Calculated properties

BaSrLaRuO6 in R3, +3% uniaxial strain along [11-20] by r2SCAN (remark: not the ground state) → lowest optical phonon at the zone centre (negative if imaginary) 60.15 cm⁻¹
tetragonal Ni10MoCr in I4/mmm, no. 139 by r2SCAN (remark: doubtful) → volume 11.0 Å³/atom
orthorhombic AuCu3V2Nb4 in Amm2, no. 38 by r2SCAN+SOC → theoretical band gap 0.00 eV
orthorhombic Ca2SrSiCl2 in Immm, no. 71 by r2SCAN → volume 28.1 Å³/atom
tetragonal Au2Pt4Cd5Mg in I4/mmm, no. 139 by PBEsol → longitudinal speed of sound in a polycrystal 3.679 km/s, transverse speed of sound in a polycrystal 1.648 km/s, elastic Debye temperature 215.6 K
tetragonal MoKLiSe4 in I-4, no. 82 by r2SCAN → mean electron mass 1.85 m_e
monoclinic Li2ThSr2Te5 in C2/m, no. 12 by r2SCAN → density 5.364 g/cm³, mean distance to the nearest neighbour 2.987 Å, lattice constant a 15.04 Å, lattice constant b 4.503 Å, lattice constant c 11.26 Å, β of the conventional cell 120.7 °
monoclinic Ag2Na4Rb2SO3 in Pm, no. 6 by LDA → theoretical band gap 1.69 eV
monoclinic HfZn2O4 in C2/m, no. 12 by HSE06+BSE → refractive index at 589 nm with excitons 2.014
tetragonal Al6AuLa in P4/mmm, no. 123 by r2SCAN → density 5.160 g/cm³, mean distance to the nearest neighbour 2.685 Å, lattice constant a 4.395 Å, lattice constant c 8.294 Å, mean distance from the Au site to its 8 nearest neighbours 2.618 Å
triclinic Cd3ZnSSe2Te in P1, no. 1 by PBEsol → volume 27.0 Å³/atom
trigonal RuPbTeO6 in P312, no. 149 by CAM-B3LYP → net moment 0.22 μB/atom